orthorhombic Sr2Pd8P (space group No. 38) was studied in r²SCAN, where its unscreened plasma energy of free electrons equals 3.17 eV, its least unscreened plasma energy over polarisations equals 1.97 eV, its plasmonic quality −ε1/ε2 at 633 nm equals 0.18, its sunlight absorbed by an opaque piece equals 40 %, its daylight through a 10 nm film equals 25 % and its width of hyperbolic range equals 0.00 eV.
monoclinic Pt3Al5Si (space group No. 15) was studied in r²SCAN, where its mean Bader charge (Pt) equals -3.59 e, its mean Bader charge (Al) equals 2.01 e and its mean Bader charge (Si) equals 0.70 e.